Calculated properties

According to DFT-r2SCAN, the Σ29 (423)[11-2] symmetric tilt grain boundary in diamond-cubic Si has a minimum Si-Si distance of 2.28 Å.